First-principles data

r2SCAN+SOC predicts that Ca2Cu4PtGe3 (calcium copper platinum germanide) (No. 21) has a density of states within about 0.4 eV of the Fermi level of 0.375 states/eV per atom.

GFN1-xTB (tight binding) predicts that TiMo2Se6 (titanium molybdenum selenide) (No. 156) (remark: doubtful: it relaxed to a cell whose proportions differ from the given one's by over 8%) has a density of states within about 0.4 eV of the Fermi level of 0.470 states/eV per atom.

LDA gives Pd6NiIn5 intermetallic (No. 71) a density of states within about 0.4 eV of the Fermi level of 0.544 states/eV per atom.

GAM predicts that a neutral zirconium monovacancy (V_Zr) (8-fold site) in Zr2Sb (zirconium antimonide) (No. 139) (calculated in a cell of 30 atoms) has a density of states within about 0.4 eV of the Fermi level of 0.772 states/eV per atom.

r²SCAN gives VFeNiZn3 intermetallic (No. 139) (remark: doubtful) a density of states within about 0.4 eV of the Fermi level of 0.620 states/eV per atom, a spin polarisation near the Fermi level of -35.73 %, a largest spin moment on one atom of 2.800 μB and an energy of mixing from VNi2Zn3 and VFe2Zn3 in the P4/mmm structure of 22.05 meV/atom.

r2SCAN-L predicts that a neutral Al-on-Ca antisite in CaAgAl6 (P4/mmm) (32-atom cell) has a density of states within about 0.4 eV of the Fermi level of 0.277 states/eV per atom.

r²SCAN gives SrPdSb (I41md) a density of states within about 0.4 eV of the Fermi level of 0.424 states/eV per atom.

GGA-PBEsol predicts that indium at the germanium position (In_Ge) in Co2Ge (cobalt germanide) (No. 129) (on 1 of 8 sublattice sites) has a density of states within about 0.4 eV of the Fermi level of 1.138 states/eV per atom, a spin polarisation near the Fermi level of -58.48 %, a net spin moment of the cell of 15.27 μB and a largest spin moment on one atom of 1.168 μB.

optB88-vdW gives Sc18Ni6PtAu11 intermetallic (No. 157) a density of states within about 0.4 eV of the Fermi level of 0.776 states/eV per atom.

HSE predicts that vanadium at the tungsten position (site 1 of 5) in TaW5Mo intermetallic (No. 42) (10% V doping) has a density of states within about 0.4 eV of the Fermi level of 0.369 states/eV per atom.

HSE predicts that a neutral carbon interstitial defect (C_i) in rhombohedral Po (calculated in a cell of 32 atoms) has a density of states within about 0.4 eV of the Fermi level of 0.496 states/eV per atom.

HSE gives gallium at the silicon position (Ga_Si) (site 2 of 5) in Si4C (No. 44) (on 1 of 40 sublattice sites) a density of states within about 0.4 eV of the Fermi level of 0.063 states/eV per atom.